Calculated properties

Zr4As3PTe2Se2 (P1) / DFT (r2SCAN) / mean separation ⟨d⟩ between phosphorus and its 6 closest neighbors 2.734 Å
Ni4La2AsPN2 (Amm2) / DFT (r2SCAN) / mean separation ⟨d⟩ between phosphorus and its 6 closest neighbors 2.309 Å
Sr3Ba3As2PBr3 (Cm) / DFT (r2SCAN) / mean separation ⟨d⟩ between phosphorus and its 6 closest neighbors 3.105 Å / mean separation ⟨d⟩ between arsenic and its 6 closest neighbors 3.153 Å
La3AsP (C2/m) / DFT (r2SCAN) / mean separation ⟨d⟩ between phosphorus and its 6 closest neighbors 2.986 Å / mean separation ⟨d⟩ between arsenic and its 6 closest neighbors 3.028 Å